Simulation summary

a-InGaO (In:Ga = 2:1), O atom (of a hydroxyl; neighbours Ga at 1.91 Å (which has 4 O), Ga at 1.95 Å (5 O); H at 1.016 Å; 1.02 Å from the defect) at interstitial H (charge +1; as a hydroxyl; nearest metals Ga at 2.3 Å, Ga at 2.5 Å, In at 2.7 Å, In at 3.1 Å and In at 3.3 Å), spectral broadening 1 eV, measured ZnO peak used as the energy calibration standard; LAK with a full core hole on r2SCAN geometries (remark: not checked against measurements; a learned potential made the glass; includes a lasting rearrangement of the glass); O K-edge absorption cross section at the 1st of 2 peaks 0.74 Mb; maximum cross-section σ$_{max}$ of O K-edge absorption peak 2 of 2 1.45 Mb
a-GaZnO (Ga:Zn = 5:1), O atom (neighbours Ga at 1.82 Å (which has 4 O), Ga at 1.90 Å (4 O), Zn at 2.03 Å (4 O)), quenched sample no. 4, free of defects, convolved with a 1 eV broadening function, energies calibrated on the observed peak of ZnO; LAK with a full core hole on r2SCAN geometries (remark: not checked against measurements; a learned potential made the glass); O K-edge absorption cross section at the 1st of 4 peaks 1.09 Mb; maximum cross-section σ$_{max}$ of O K-edge absorption peak 2 of 4 1.00 Mb; O K-edge XANES peak cross-section (peak 3 of 4) 0.76 Mb; oxygen K-edge X-ray absorption cross section at peak 4 of 4 0.40 Mb
a-InZnO (In:Zn = 1:1), O atom (neighbours Zn at 1.92 Å (which has 4 O), Zn at 2.00 Å (5 O), In at 2.09 Å (5 O), Zn at 2.16 Å (6 O)), quenched sample no. 6, free of defects, convolved with a 1 eV broadening function, energies calibrated on the observed peak of ZnO; r2SCAN with a full core hole (remark: not checked against measurements; a learned potential made the glass); O K-edge absorption cross section at the 1st of 2 peaks 1.08 Mb; maximum cross-section σ$_{max}$ of O K-edge absorption peak 2 of 2 0.94 Mb
amorphous In-Zn oxide (In:Zn = 1:2), O atom (neighbours Zn at 2.04 Å (which has 4 O), In at 2.12 Å (5 O), In at 2.16 Å (6 O), In at 2.25 Å (6 O)), defect-free, quenched sample 1, 1 eV broadening, energy scale calibrated to ZnO's measured peak; r2SCAN with half a core hole (remark: not checked against measurements; a learned potential made the glass); O K-edge absorption cross section at the 1st of 2 peaks 0.92 Mb; maximum cross-section σ$_{max}$ of O K-edge absorption peak 2 of 2 1.19 Mb
a-InGaO (In:Ga = 1:1), O atom (neighbours Ga at 1.91 Å (which has 5 O), In at 2.10 Å (5 O), In at 2.12 Å (6 O)), quenched sample no. 8, free of defects, convolved with a 1 eV broadening function, energies calibrated on the observed peak of ZnO; LAK with a full core hole on r2SCAN geometries (remark: not checked against measurements; a learned potential made the glass); O K-edge absorption cross section at the 1st of 3 peaks 0.97 Mb; maximum cross-section σ$_{max}$ of O K-edge absorption peak 2 of 3 0.68 Mb; O K-edge XANES peak cross-section (peak 3 of 3) 0.60 Mb
amorphous Ga-Zn oxide (Ga:Zn = 1:2), O atom (neighbours Ga at 1.87 Å (which has 4 O), Zn at 1.95 Å (4 O), Zn at 2.01 Å (4 O), Zn at 2.05 Å (4 O)), defect-free, quenched sample 1, 1 eV broadening, energy scale calibrated to ZnO's measured peak; r2SCAN with half a core hole (remark: not checked against measurements; a learned potential made the glass); O K-edge absorption cross section at the 1st of 2 peaks 1.46 Mb; maximum cross-section σ$_{max}$ of O K-edge absorption peak 2 of 2 0.54 Mb
amorphous multicomponent oxide with In, Ga and Zn cations in a mole ratio of 3:1:1, O atom (neighbours Ga at 1.91 Å (which has 5 O), In at 2.07 Å (5 O), In at 2.15 Å (6 O)), quenched sample no. 5, free of defects, convolved with a 1 eV broadening function, energies calibrated on the observed peak of ZnO; LAK with a full core hole on r2SCAN geometries (remark: not checked against measurements; a learned potential made the glass); O K-edge absorption cross section at the 1st of 5 peaks 0.79 Mb; maximum cross-section σ$_{max}$ of O K-edge absorption peak 2 of 5 0.78 Mb; O K-edge XANES peak cross-section (peak 3 of 5) 0.79 Mb; oxygen K-edge X-ray absorption cross section at peak 4 of 5 0.61 Mb; oxygen K-edge X-ray absorption cross section at peak 5 of 5 0.42 Mb
amorphous In-Ga-Zn oxide (In:Ga:Zn = 2:2:1), O atom (of a hydroxyl; neighbours Zn at 2.02 Å (which has 4 O), In at 2.12 Å (5 O); H at 0.978 Å; 0.98 Å from the defect) at interstitial H (charge +1; as a hydroxyl; nearest metals Zn at 2.4 Å, In at 2.4 Å, Zn at 2.6 Å, Ga at 2.7 Å and Zn at 2.9 Å), 1 eV broadening, energy scale calibrated to ZnO's measured peak; r2SCAN with a full core hole (remark: not checked against measurements; a learned potential made the glass); O K-edge absorption cross section at the 1st of 2 peaks 1.28 Mb; maximum cross-section σ$_{max}$ of O K-edge absorption peak 2 of 2 0.45 Mb
amorphous In-Ga-Zn oxide (In:Ga:Zn = 3:2:1), O atom (neighbours Ga at 1.81 Å (which has 4 O), In at 2.07 Å (5 O), In at 2.13 Å (6 O); 3.73 Å from the defect) at an O vacancy (charge 0; the missing O was bonded to 2 In, 1 Ga and 1 Zn; nearest metals Ga at 1.5 Å, In at 2.1 Å, In at 2.6 Å, Zn at 2.9 Å and Zn at 3.0 Å), 1 eV broadening, energy scale calibrated to ZnO's measured peak; r2SCAN with a full core hole (remark: not checked against measurements; a learned potential made the glass); O K-edge absorption cross section at the 1st of 2 peaks 0.80 Mb; maximum cross-section σ$_{max}$ of O K-edge absorption peak 2 of 2 0.71 Mb
a-InGaO (In:Ga = 1:2), mean spectrum of 8 random O atoms, quenched sample no. 5, free of defects, convolved with a 1 eV broadening function, energies calibrated on the observed peak of ZnO; r2SCAN with a full core hole (remark: not checked against measurements; a learned potential made the glass); O K-edge absorption cross section at the 1st of 2 peaks 1.00 Mb; maximum cross-section σ$_{max}$ of O K-edge absorption peak 2 of 2 0.79 Mb
a-InZnO (In:Zn = 5:1), O atom (neighbours In at 2.05 Å (which has 5 O), In at 2.06 Å (5 O), In at 2.13 Å (6 O)), quenched sample no. 3, free of defects, convolved with a 1 eV broadening function, energies calibrated on the observed peak of ZnO; r2SCAN with half a core hole (remark: not checked against measurements; a learned potential made the glass); O K-edge absorption cross section at the 1st of 3 peaks 1.01 Mb; maximum cross-section σ$_{max}$ of O K-edge absorption peak 2 of 3 0.83 Mb; O K-edge XANES peak cross-section (peak 3 of 3) 0.67 Mb
In$_{2}$O$_{3}$ in the amorphous state, O atom (neighbours In at 2.10 Å (which has 5 O), In at 2.15 Å (5 O), In at 2.17 Å (6 O), In at 2.18 Å (6 O)), quenched sample no. 6, free of defects, convolved with a 1 eV broadening function, energies calibrated on the observed peak of ZnO; r2SCAN with a full core hole (remark: not checked against measurements; a learned potential made the glass); O K-edge absorption cross section at the 1st of 4 peaks 1.30 Mb; maximum cross-section σ$_{max}$ of O K-edge absorption peak 2 of 4 0.61 Mb; O K-edge XANES peak cross-section (peak 3 of 4) 0.66 Mb; oxygen K-edge X-ray absorption cross section at peak 4 of 4 0.39 Mb
amorphous multicomponent oxide with In, Ga and Zn cations in a mole ratio of 2:1:3, O atom (neighbours Zn at 1.91 Å (which has 4 O), Zn at 1.91 Å (4 O), Zn at 1.96 Å (4 O), Zn at 2.30 Å (5 O); 2.58 Å from the defect) at an O vacancy (charge +2; the missing O was bonded to 1 In and 2 Zn; nearest metals Zn at 2.2 Å, Zn at 2.3 Å, In at 2.4 Å, Zn at 3.1 Å and In at 3.1 Å), spectral broadening 1 eV, measured ZnO peak used as the energy calibration standard; LAK with a full core hole on r2SCAN geometries (remark: not checked against measurements; a learned potential made the glass); O K-edge absorption cross section at the 1st of 3 peaks 0.77 Mb; maximum cross-section σ$_{max}$ of O K-edge absorption peak 2 of 3 0.62 Mb; O K-edge XANES peak cross-section (peak 3 of 3) 0.66 Mb
a-InZnO (In:Zn = 1:5), O atom (neighbours Zn at 1.84 Å (which has 3 O), Zn at 1.96 Å (4 O), Zn at 1.99 Å (3 O), Zn at 2.03 Å (4 O); 1.88 Å from the defect) at an O vacancy (charge 0; the missing O was bonded to 1 In and 4 Zn; nearest metals Zn at 1.7 Å, Zn at 1.7 Å, In at 2.3 Å, Zn at 2.3 Å and Zn at 2.4 Å), spectral broadening 1 eV, measured ZnO peak used as the energy calibration standard; LAK with a full core hole on r2SCAN geometries (remark: not checked against measurements; a learned potential made the glass; it may ionize in a larger cell); O K-edge absorption cross section at the 1st of 2 peaks 0.47 Mb; maximum cross-section σ$_{max}$ of O K-edge absorption peak 2 of 2 0.94 Mb
InGaZnO$_{4}$ in a low-density amorphous state at 4.75 g/cm³, O atom (of a hydroxyl; neighbours Ga at 1.94 Å (which has 4 O), Zn at 2.19 Å (4 O), Zn at 2.21 Å (4 O); H at 0.989 Å; 0.99 Å from the defect) at interstitial H (charge +1; as a hydroxyl; nearest metals Ga at 2.4 Å, Ga at 2.6 Å, Zn at 2.7 Å, Zn at 2.9 Å and In at 3.2 Å), spectral broadening 1 eV, measured ZnO peak used as the energy calibration standard; LAK with a full core hole on r2SCAN geometries (remark: not checked against measurements; a learned potential made the glass); O K-edge absorption cross section at the 1st of 2 peaks 1.14 Mb; maximum cross-section σ$_{max}$ of O K-edge absorption peak 2 of 2 1.39 Mb
amorphous multicomponent oxide with In, Ga and Zn cations in a mole ratio of 10:1:1, mean spectrum of 8 random O atoms, quenched sample no. 7, free of defects, convolved with a 1 eV broadening function, energies calibrated on the observed peak of ZnO; r2SCAN with a full core hole (remark: not checked against measurements; a learned potential made the glass); O K-edge absorption cross section at the 1st of 2 peaks 0.91 Mb; maximum cross-section σ$_{max}$ of O K-edge absorption peak 2 of 2 0.73 Mb